Q: What does vdW-DF3-opt1 give for the (10-10) surface plane of ScTiIr in P-62m (film thickness 9.4 Å)?
A: The vacuum work function is 3.60 eV.

Task: estimate the GAM result for a neutral Mg-site vacancy (site 1 of 3) in Mg3CdZn3O7 in R3m (42-site supercell) (remark: doubtful: the moment doesn't fit the electron count, so bands are partly filled on this k-mesh).
Answer: net spin magnetisation per cell 1.885 μ_B and maximum atom-resolved spin moment 0.405 μ_B

Task: estimate the DFT-PBEsol result for VMoGe4 in Cmme.
Answer: density of states within about 0.4 eV of the Fermi energy 0.373 states/eV per atom, Hill-averaged shear modulus G_H 128.5 GPa, polycrystalline Young's modulus (Hill) 305.7 GPa, Poisson's ratio (Voigt–Reuss–Hill average) 0.190, longitudinal acoustic velocity (polycrystalline average) 6.353 km s⁻¹ and transverse elastic wave velocity in the polycrystal 3.932 km s⁻¹

Q: What does EAM (force field) give for Ag2Au6Al in Immm?
A: The bulk modulus is 143 GPa.

Q: What does DFT-r2SCAN give for a thin film exposing the (10-10) face of Zr6CO2 (ca. 15 Å thick, in the ordered crystal's own setting, outermost O sites occupied by S)?
A: The density of states within about 0.2 eV of the Fermi energy is 0.847 states/eV per atom.

Q: What does PET-OMat-S+D3(BJ) (machine-learned potential) give for Rb2LiCrBr6 in P-3m1?
A: The c44 is 1.02 GPa and the Poisson's ratio (Voigt–Reuss–Hill average) is 0.350.

Q: What does DFT-PBEsol give for Cr substituting for Si in SiN2 in Pa-3 (1 in 16) (remark: doubtful)?
A: The calculated widest DOS gap near the Fermi level E_F is 1.753 eV.

Task: estimate the MACE-MPA-0 (machine-learned potential) result for the (010) surface plane of YbPtGe in Pnma (film thickness 6.5 Å).
Answer: surface energy γ 1.04 J/m2

Task: estimate the WC result for a Lu substitutional on Ti in B1 TiC (1 out of 16).
Answer: density of states within about 0.4 eV of the Fermi energy 0.169 states/eV per atom

Q: What does r2SCAN+D4 give for a neutral Cs interstitial in CsRbHgF6 in P3m1 (27-atom cell, from the pure elements)?
A: The formation energy is -2.51 eV.

Task: estimate the MACE-MPA-0 (machine-learned potential) result for Ag substituting for Pd in Cs2PdSb2 in C2/c (1 in 6).
Answer: ΔE_sub 0.86 eV

Q: What does HSE12s give for a Re substitutional on Nb in InNbO4 in P2/c (1 out of 4) (remark: doubtful)?
A: The calculated widest DOS gap near the Fermi level E_F is 2.080 eV.